Computed values

Measurements on BaTiO3 (perovskite, P4mm) find a band gap of 3.3 eV (approximate). At the hybrid DFT (HSE06) level, barium titanium oxide (P2$_{1}$/m) shows a theoretical band gap of 5.3 eV. According to hybrid DFT (HSE06), Mg2Hg2S3Te (R3m) has a volume of 27 Å³/atom.